DFT results

| Crystal | Case | Functional | Remark | Stable charge state at the a-InGaZn₄O₇ VBM [e] | Charge state of lowest formation energy at the conduction band minimum of amorphous InGaZn₄O₇ [e] |
|---|---|---|---|---|---|
| In_Hf near the a-HfO₂/a-InGaZn₄O₇ interface | site in the amorphous HfO₂ film, 2.6 Å off interface 1, CN = 7 (O) | DFT-r2SCAN | one site in one model; shallow levels aren't counted; includes a wider rearrangement of the stack | 1 | -1 |
| N_O near the a-Al₂O₃/a-InGaZn₄O₇ interface | at a depth of 0.3 Å in amorphous Al₂O₃ from interface 1, with 1 Al, 1 Ga and 2 Zn nearest neighbors | DFT-r2SCAN | one site in one model; shallow levels aren't counted; includes a wider rearrangement of the stack; a charge that is stable in HSE06 wasn't tried in r2SCAN | 1 | -1 |